1. K2IrClF5 in Cmcm, no. 63: DFT (r2SCAN) maximum local moment m_max 0.47 μ_B, spontaneous magnetization 0.00 T, E(lowest non-FM order) − E(FM) -15 meV per magnetic atom